Task: estimate the DFT-r2SCAN result for La2Th [I4/mmm].
Answer: E<sub>f</sub> 0.0 eV atom⁻¹